Formula; Space group; System; Theory; Result
hexagonal AmH₃O₃; P6₃/m, #176; -; DFT-HSE06; calculated E_gap 3.33 eV
tetragonal B₂CrNb₂; P4/mbm, #127; -; DFT-r2SCAN; "shear modulus 201 GPa; E 482 GPa; Poisson's ratio (μ) 0.20; ρ 7.54 g/cc; hydrostatic bulk modulus 268 GPa; Ranganathan–Ostoja-Starzewski anisotropy index 0.07"
orthorhombic LaTe₅Y₄; Immm, #71; -; r2SCAN+rVV10; "shear modulus 26.0 GPa; E 69.0 GPa; Poisson's ratio (μ) 0.33; ρ 6.29 g/cc; hydrostatic bulk modulus 66.8 GPa; Ranganathan–Ostoja-Starzewski anisotropy index 6.9"
Ni2InGeO6; P1; -; r2SCAN+U; "stiffness matrix element C45 -5.8 GPa; stiffness matrix element C46 -15.8 GPa; stiffness matrix element C56 -5.9 GPa"
Fr2EuF4; I4/mmm; -; DFT-r2SCAN; "minimum Eu–F interatomic distance 2.38 angstrom; minimum Fr–F interatomic distance 2.98 angstrom"
rhombohedral Br₈CaSr₃; R3̄m, #166; -; r2SCAN+rVV10; "average Bader charge of Sr 1.59 e; average Bader charge of Ca 1.58 e; average Bader charge of Br -0.79 e"
Mg7Ag; Fm-3m; -; DFT-r2SCAN; "R at λ = 450 nm 90 %; R at λ = 550 nm 89 %; R at λ = 633 nm 89 %; R at λ = 650 nm 89 %"
monoclinic C₄H₃N₂O₃PZn; P2₁/c, #14; -; r2SCAN+rVV10; "stiffness matrix element C11 81.2 GPa; stiffness matrix element C12 10.9 GPa; stiffness matrix element C13 40.9 GPa; stiffness matrix element C22 21.5 GPa; stiffness matrix element C23 23.7 GPa; stiffness matrix element C33 113 GPa"
rhombohedral Bi₆In₈Sn; R3̄, #148; 119Sn Mössbauer resonance; r2SCAN+rVV10; "Sn isomer shift δ (vs. CaSnO₃ or SnO₂) 2.82 mm/s; ΔEQ(Sn) -0.33 mm/s; principal component of the electric field gradient at the tin site 3.94 ×10²¹ V/m²; EFG asymmetry parameter η at the Sn site 0.00"
hexagonal BiCaF₆K; P6̄, #174; -; DFT-r2SCAN; "E above hull 17 meV/atom; E_coh 4.43 eV per atom; ρ 5.38 g/cc; E_form (SOC) -3.192 eV per atom"
K2U2HfS6; C2/m; -; r2SCAN+rVV10; "magnetic moment on the uranium atom 2.45 μB; magnetic moment on the hafnium atom 0.14 μB"
Ba2Sc3Sn4; P21/c; -; DFT-r2SCAN; "Ba 5d projected DOS at the Fermi level (states/eV per Ba atom) 0.15; Sc 3d projected DOS at the Fermi level (states/eV per Sc atom) 0.38; Sn 5s projected DOS at the Fermi level (states/eV per Sn atom) 0.007; Sn 5p projected DOS at the Fermi level (states/eV per Sn atom) 0.10"